r2SCAN+D3(BJ) predicts that monoclinic NbTe2 (C2/m) (+1.6% biaxial strain in the (001) plane) has a distance from tellurium to the furthest atom in its first coordination sphere of 2.911 angstrom and an out-of-plane strain ε_⊥ for the (001) orientation of -0.646 %.
DFT (r2SCAN) gives K₂TeOF₄ (#63) (at a pressure of 4.5 GPa) a distance from tellurium to the furthest atom in its first coordination sphere of 1.787 angstrom and a (V − V_0)/V_0 of -11.94 %.